LAK on r2SCAN geometries gives beryllium-doped BP (F-43m) with a dopant concentration of 6.7×10²⁰ atoms/cm³ (1.56% of the boron replaced) (periodic array of neutral dopants, at the undoped r2SCAN lattice, no spin-orbit coupling) (remark: not checked against measurements) an energy of the VBM above the Fermi level for the undoped host at the same hole concentration, assuming rigid bands of 0.231 eV and a rigid-band density of states at the Fermi level of the undoped host at the same hole concentration of 4.5e+21 per eV per cm³.
DFT (r2SCAN) predicts that lithium-doped CdTe (F-43m) with a dopant concentration of 2.3×10²⁰ atoms/cm³ (1.56% of the cadmium replaced) (periodic array of neutral dopants, at the undoped r2SCAN+rVV10 lattice, no spin-orbit coupling) (remark: not checked against measurements) has an energy of the VBM above the Fermi level for the undoped host at the same hole concentration, assuming rigid bands of 0.081 eV and a rigid-band density of states at the Fermi level of the undoped host at the same hole concentration of 4.3e+21 per eV per cm³.
TASK on r2SCAN geometries predicts that AlAs (space group F-43m) doped with Zn to 1.4×10²¹ cm⁻³ (6.25% substitution of Al) (periodic array of neutral dopants, at the undoped r2SCAN lattice, no spin-orbit coupling) (remark: not checked against measurements) has a height of the valence-band maximum (VBM) above the Fermi energy of 0.200 eV and an E_C − E_F of 2.591 eV.
HSE06 on r2SCAN geometries gives carbon-doped AlSb (F-43m) with a dopant concentration of 5.4×10²⁰ atoms/cm³ (3.12% of the antimony replaced) (periodic array of neutral dopants, at the undoped r2SCAN+rVV10 lattice, no spin-orbit coupling) (remark: not checked against measurements) a Fermi energy measured down from the top of the valence band in the dopant-free host with as many holes and a uniform neutralizing background of 0.180 eV.
HSE06 on r2SCAN geometries predicts that P-4m2 GaAlAs2 with 6.8×10²⁰ Si atoms/cm³ occupying 3.12% of the As positions (ordered alloy, periodic array of neutral dopants, at the undoped r2SCAN lattice, no spin-orbit coupling) (remark: not checked against measurements) has a Fermi energy measured down from the top of the valence band in the dopant-free host with as many holes and a uniform neutralizing background of 0.200 eV.
LAK on r2SCAN geometries predicts that BAs (F-43m) with Ge on 6.25% of the As sites (2.3×10²¹ cm⁻³) (periodic array of neutral dopants, at the undoped r2SCAN lattice, no spin-orbit coupling) (remark: not checked against measurements) has a Fermi energy measured down from the top of the valence band in the dopant-free host with as many holes and a uniform neutralizing background of 0.587 eV.
TASK on r2SCAN geometries gives P-4m2 InAlP2 with 6.8×10²⁰ Cd atoms/cm³ occupying 6.25% of the Al positions (ordered alloy, periodic array of neutral dopants, at the undoped r2SCAN lattice, no spin-orbit coupling) (remark: not checked against measurements) a height of the valence-band maximum (VBM) above the Fermi energy of 0.167 eV and an E_C − E_F of 2.721 eV.